First-principles data

harmonic transition-state theory on RPBE//rev-vdW-DF2 gives the reaction IrCl(CO)3* + AlH3* → Ir(CO)3* + AlH3Cl* on Ir(111) (remark: a bond is so stretched that an adsorbate may be little more than its pieces; the barrier may be far too high, as the path may not begin at the reactant's lowest pose; no saddle, as the path falls straight to the products) a log10 of the forward rate constant in s⁻¹ (200 °C, per site at unit coverages) of 5.4, a log10 of the forward rate constant in s⁻¹ (300 °C, per site at unit coverages) of 6.7, a log10 of the forward rate constant in s⁻¹ (400 °C, per site at unit coverages) of 7.6 and a log10 of the backward rate constant in s⁻¹ (300 °C, per site at unit coverages) of -9.1.
rev-vdW-DF2 predicts that the Mo$_{3}$Si(110) slab with one Ga atom substituted at the Mo site 2.4 Å below its Si-terminated surface (remark: this method missed its lab check on pure metals) has a substitution energy (Ga taken from gaseous GaH3 minus 3/2 H2, Mo returned to solid Mo) of -0.12 eV and a segregation energy (from the like site 4.1 Å deep, negative if this site is favored) of -0.12 eV.
r²SCAN gives an O atom (bonded to 1 In and 2 Ga; 3.06 Å from the defect) at an O vacancy holding one H (charge +1; as H on metal; the missing O was bonded to 1 In and 2 Ga; nearest metals Ga at 1.8 Å, Ga at 2.0 Å, In at 2.5 Å, In at 3.2 Å and Zn at 3.2 Å) in amorphous InGaZnO4 (cooled at 270 K/ps) (remark: not checked against measurements; a learned potential made the glass; includes a lasting rearrangement of the glass; without the cell's charged background, about 0.2 eV higher per unit of positive charge; with the core hole its sign may differ) an initial-state O 1s binding-energy shift (relative to its element's mean in the defect-free film) of 0.13 eV and an initial-state O 1s binding-energy shift (relative to the same atom without the defect) of 0.37 eV.
B3LYP-D4/C-PCM with no outer waters gives the aqueous [HfF$_{3}$(OH)(H$_{2}$O)$_{2}$] complex (octahedral, spin multiplicity 1) a highest harmonic wavenumber of 3872 cm-1.